Simulation summary

[r²SCAN] NiSc3 in Pnma, hydrogen at an interstitial site: binding energy of one added H atom = 0.87 eV, volume that one added H atom takes up = 1.3 Å³, change of the cell's net moment with one H atom added = 2 μB
[r²SCAN] GaIr9Si3Zn5 in P3m1, hydrogen at an interstitial site: binding energy of one added H atom = -1.12 eV, volume that one added H atom takes up = 5.0 Å³, change of the cell's net moment with one H atom added = 0.00 μB
[r²SCAN] Ni3Zn in Pm-3m, hydrogen at an interstitial site: binding energy of one added H atom = 0.38 eV, volume that one added H atom takes up = 1.8 Å³, change of the cell's net moment with one H atom added = -0.41 μB, net moment lost on adding one H atom = 0.41 μB
[r²SCAN] B6Pm in Pm-3m, hydrogen at an interstitial site (remark: 4f moments left out): binding energy of one added H atom = -1.51 eV, volume that one added H atom takes up = 3.4 Å³, change of the cell's net moment with one H atom added = 0.00 μB
[r²SCAN] GdLuO3 in Pnma, hydrogen at an interstitial site: binding energy of one added H atom = -2.42 eV, volume that one added H atom takes up = 5.8 Å³, change of the cell's net moment with one H atom added = 1 μB
[r²SCAN] PrUP2 in P4/mmm, interstitial H (remark: 4f moments left out): binding energy of one added H atom = -0.31 eV, volume that one added H atom takes up = -1.3 Å³, change of the cell's net moment with one H atom added = -0.57 μB
[r²SCAN] Si37Tc11W9Zn3 in P4mm, hydrogen at an interstitial site: binding energy of one added H atom = -1.58 eV, volume that one added H atom takes up = 3.8 Å³, change of the cell's net moment with one H atom added = 0.00 μB
[r²SCAN] Ge2Pt5 in C2/c, hydrogen at an interstitial site (remark: in a cell of 14 atoms): binding energy of one added H atom = -0.27 eV, volume that one added H atom takes up = 2.8 Å³
[r²SCAN] AlB4Ta in P6/mmm, hydrogen at an interstitial site (remark: in a cell of 18 atoms): binding energy of one added H atom = -1.94 eV, volume that one added H atom takes up = 3.9 Å³
[r²SCAN] Co3Ni3Ti2 in Pmmm, hydrogen at an interstitial site: binding energy of one added H atom = 0.06 eV, volume that one added H atom takes up = 0.8 Å³, change of the cell's net moment with one H atom added = -0.84 μB, net moment lost on adding one H atom = 0.84 μB
[r²SCAN] C7Nb2Ti6 in P4_332, hydrogen at an interstitial site: binding energy of one added H atom = 0.85 eV, volume that one added H atom takes up = -0.2 Å³, change of the cell's net moment with one H atom added = 0.00 μB
[r²SCAN+rVV10] Pt2Sb3Te in P2_1, hydrogen at an interstitial site: binding energy of one added H atom = -0.91 eV, volume that one added H atom takes up = 1.5 Å³, change of the cell's net moment with one H atom added = 0.00 μB
[r²SCAN+rVV10] BiPb3Te4 in Pm-3m, hydrogen at an interstitial site (remark: sensitive to the k-mesh): binding energy of one added H atom = -0.76 eV
[r²SCAN] Cu4Si2Zr in P4_2/mnm, hydrogen at an interstitial site: binding energy of one added H atom = -0.53 eV, volume that one added H atom takes up = 2.1 Å³, change of the cell's net moment with one H atom added = 0.00 μB
[r²SCAN] N4Sc4Zr in R-3m, hydrogen at an interstitial site: binding energy of one added H atom = 0.70 eV, volume that one added H atom takes up = 0.9 Å³, change of the cell's net moment with one H atom added = 0.00 μB
[r²SCAN] PrNi4Ru in Cmmm, interstitial H (remark: 4f moments left out): binding energy of one added H atom = 0.05 eV, volume that one added H atom takes up = 2.9 Å³, change of the cell's net moment with one H atom added = -0.41 μB
[r²SCAN] CoFeN in P4mm, hydrogen at an interstitial site: binding energy of one added H atom = -0.29 eV, volume that one added H atom takes up = 0.1 Å³, change of the cell's net moment with one H atom added = 0.10 μB, net moment lost on adding one H atom = -0.10 μB
[r²SCAN] IrRu3Te8 in Pnma, hydrogen at an interstitial site: binding energy of one added H atom = -0.57 eV, volume that one added H atom takes up = 4.7 Å³, change of the cell's net moment with one H atom added = 0.00 μB
[r²SCAN] HfRuIrIn in P63mc, interstitial H: binding energy of one added H atom = 0.41 eV, volume that one added H atom takes up = 1.7 Å³, change of the cell's net moment with one H atom added = -2.95 μB
[r²SCAN] Ti4Co9Al3 in Pm-3m, interstitial H: binding energy of one added H atom = -0.01 eV, volume that one added H atom takes up = 0.3 Å³, change of the cell's net moment with one H atom added = -2.56 μB, net moment lost on adding one H atom = 2.56 μB
[r²SCAN] La6Y13Pt45 in R3m, interstitial H: binding energy of one added H atom = 1.19 eV, volume that one added H atom takes up = -1.2 Å³, change of the cell's net moment with one H atom added = 0.00 μB
[r²SCAN] Ru15Os16IrSi32 in Im-3m, interstitial H: binding energy of one added H atom = -1.97 eV, volume that one added H atom takes up = 4.8 Å³, change of the cell's net moment with one H atom added = 0.00 μB
[PBEsol] Os3SiTi2 in Cmmm, hydrogen at an interstitial site: binding energy of one added H atom = -0.63 eV, volume that one added H atom takes up = 3.1 Å³, change of the cell's net moment with one H atom added = 0.00 μB
[r²SCAN] L12 TaCo3 in Pm-3m, interstitial H: binding energy of one added H atom = 0.28 eV, volume that one added H atom takes up = 1.0 Å³, change of the cell's net moment with one H atom added = -0.98 μB, net moment lost on adding one H atom = 0.98 μB